Calculated properties

Hf6CoBi2 (P-62m, No. 189) by PBEsol + spin-orbit coupling → phonon energy at 50% accumulation of the 77 K electrical resistivity 7.6 meV
Y2Rh2CuSi3 (Amm2, No. 38) by r²SCAN → phonon energy at 50% accumulation of the 77 K electrical resistivity 16 meV